Computed values

- KHI2 [C2/c]: HSE06+BSE binding energy of the lowest direct exciton 1.297 eV, energy of the lowest bright exciton 3.778 eV, refractive index at 589 nm with excitons 2.098
- trigonal O8S2SrZn [P-3m1, no. 164]: HSE06+BSE binding energy of the lowest direct exciton 1.045 eV, refractive index at 589 nm with excitons 1.687
- hexagonal Cl3P [P63, no. 173], at 1 GPa: HSE06+BSE binding energy of the lowest direct exciton 1.606 eV, energy of the lowest bright exciton 3.563 eV, refractive index at 589 nm with excitons 1.950
- LuVO4 [Cmcm]: HSE06+BSE (remark: doubtful) binding energy of the lowest direct exciton 1.337 eV, energy of the lowest bright exciton 3.755 eV, refractive index at 589 nm with excitons 2.074
- orthorhombic LuNbO4 [Cmc21, no. 36]: HSE06+BSE (remark: doubtful) binding energy of the lowest direct exciton 0.435 eV, energy of the lowest bright exciton 4.306 eV, refractive index at 589 nm with excitons 2.273
- orthorhombic BaO10Si2Sr5 [Fmm2, no. 42], biaxially strained by -3.6% in the (001) plane, cell otherwise fixed: G0W0+BSE binding energy of the lowest direct exciton 0.720 eV, refractive index at 589 nm with excitons 1.898
- BaHfP2O8 [P-3m1], +1.5% biaxial strain in the (0001) plane: HSE06+BSE binding energy of the lowest direct exciton 1.008 eV, refractive index at 589 nm with excitons 1.792
- trigonal CaF6Sn [P312, no. 149]: G0W0+BSE binding energy of the lowest direct exciton 2.810 eV, energy of the lowest bright exciton 7.390 eV, refractive index at 589 nm with excitons 1.450